Computed values

We ran HSE06 on r2SCAN geometries on an O atom (bonded to 1 In and 3 Zn; 2.79 Å from the defect) at an O vacancy holding two H (charge 0; as two H on metals; the missing O was bonded to 1 In, 1 Ga and 1 Zn; nearest metals Zn at 1.9 Å, Ga at 1.9 Å, In at 2.3 Å, Zn at 3.4 Å and Zn at 3.5 Å) in amorphous In-Ga-Zn oxide (In:Ga:Zn = 5:1:6) (remark: such values missed their lab check; a learned potential made the glass) and found that its quadrupole coupling C_Q of ¹⁷O is 2.05 MHz. We ran r2SCAN meta-GGA on an O atom (bonded to 1 In, 1 Ga and 1 Zn; 3.38 Å from the defect) at interstitial H (charge -1; as H on metal; nearest metals In at 1.9 Å, In at 2.0 Å, Ga at 2.8 Å, Ga at 3.0 Å and In at 3.5 Å) in amorphous InGaZnO_x (In/Ga/Zn molar ratio 3/2/1) (remark: such values missed their lab check; a learned potential made the glass; the structure isn't a minimum in HSE06; usually not the lowest form at this charge; the sign means little, as η is near 1) and found that its quadrupole coupling C_Q of ¹⁷O is -5.12 MHz and its field-gradient asymmetry η is 0.90.